formula  symmetry  system  functional  result
orthorhombic BaLaAgS2Se  Cmcm  -  DFT-r2SCAN  computed lowest direct bandgap 2.254 eV
rhombohedral Ba2LaSbO6  R-3  -  DFT-HSE06  computed lowest direct bandgap 5.928 eV
Sr2ZnSe2F2  P-4m2  on the lattice of Sr2ZnTe2F2  DFT-HSE06  computed lowest direct bandgap 2.375 eV
rhombohedral Ba4N2HI  R-3m  +2.25% uniaxial strain along [0001], other dimensions held  AM05  computed lowest direct bandgap 1.387 eV
rhombohedral In2Al5Sb4As3  R3m  -  optB88-vdW  computed lowest direct bandgap 0.206 eV
TlRbHgTe  F-43m  -  B3LYP  computed lowest direct bandgap 2.134 eV; median photon energy of the optical transitions 3.547 eV
Al4NP3  P-4m2  -  GW (G0W0@r2SCAN)  computed lowest direct bandgap 2.093 eV
rhombohedral Au3NbSe3Te  R3m  -  r2SCAN+D3(BJ)-ATM  computed lowest direct bandgap 1.373 eV
YInO3  Pnma  -0.8% biaxial strain in the (010) plane  DFT-HSE06  computed lowest direct bandgap 4.326 eV
Li2ZnSnTe4  I-42m  -  r2SCAN50  computed lowest direct bandgap 3.464 eV
orthorhombic Cs2H2FBr3  Fmm2  on the lattice of Cs2H2FCl3  ωB97X  computed lowest direct bandgap 9.303 eV
tetragonal KCsLiVTe4  I-4  -  DFT-HSE06  computed lowest direct bandgap 1.574 eV